crystal & case & theory & remark & stable charge with the Fermi level at the VBM of InP [e] & stable charge with the Fermi level at the CBM of InP [e] \\
\hline
V_P near the HfO2/InP(001) interface with In termination & 4.9 Å into the InP from interface 2, the lower cation-terminated (001) face of InP against HfO2, at a site bonded to 4 In & TASK & one site in one model; shallow levels aren't counted & 1 & -2 \\